1. BiSc2O2 (space group I4/mmm): PBEsol modulus of rigidity 38 GPa, tensile modulus 99 GPa
2. AlBO3 (space group Cc): r2SCAN modulus of rigidity 37 GPa, tensile modulus 89 GPa
3. monoclinic Li4Co3Ti3Nb2O16 (space group Cm): r2SCAN modulus of rigidity 62 GPa, tensile modulus 160 GPa
4. monoclinic NaYI4 (space group P2/c): r2SCAN modulus of rigidity 5 GPa, tensile modulus 12 GPa
5. orthorhombic Sc11Mg9Ni4 (space group Cmmm): r2SCAN modulus of rigidity 25 GPa, tensile modulus 66 GPa
6. orthorhombic Th2Al3Si4 (space group Cmce): r2SCAN modulus of rigidity 48 GPa, tensile modulus 123 GPa
7. Ti4Co4Ge7 (space group I4/mmm): PBEsol modulus of rigidity 105 GPa, tensile modulus 262 GPa
8. orthorhombic Y4TeS2 (space group Cmcm): r²SCAN+rVV10 modulus of rigidity 22 GPa, tensile modulus 62 GPa
9. orthorhombic Ba2RuO3 (space group Immm): r2SCAN modulus of rigidity 37 GPa, tensile modulus 100 GPa
10. monoclinic Cd24Zn7NiO32 (space group Cm): r2SCAN modulus of rigidity 19 GPa, tensile modulus 54 GPa
11. orthorhombic Mn3Ni5 (space group Cmmm): r2SCAN modulus of rigidity 95 GPa, tensile modulus 241 GPa
12. monoclinic GaSiO3 (space group C2/c): r²SCAN+rVV10 modulus of rigidity 65 GPa, tensile modulus 168 GPa
13. orthorhombic Sc2Ni3 (space group Cmce): r2SCAN modulus of rigidity 37 GPa, tensile modulus 100 GPa
14. monoclinic Zr3BS3 (space group P2_1/m): r2SCAN modulus of rigidity 63 GPa, tensile modulus 153 GPa
15. rhombohedral Ge3As2Te6 (space group R-3m): r²SCAN+D4 modulus of rigidity 27 GPa, tensile modulus 66 GPa
16. cubic Hg7Cd24RuTe32 (space group P-43m): r²SCAN+rVV10 modulus of rigidity 13 GPa, tensile modulus 37 GPa